| Formula | System | Functional | Remark | ⁶⁹Ga quadrupolar coupling constant CQ [MHz] | N↑ − N↓ in the atom's Voronoi cell [electrons] |
|---|---|---|---|---|---|
| Ga1 N1 | vacant Ga site complexed with O on the N site, charge +1, spin 3/2, about Cs symmetry, nucleus: Ga with 4 N at 1.93 to 1.94 Å, 1.93 Å from the atom with the most spin, mean of 2 alike, the lower in isotropic coupling's size of 2 such | PBEsol on HSE06 geometries | a state with opposed spins is lower; the ground state is unsure | 8.93 | -0.001 |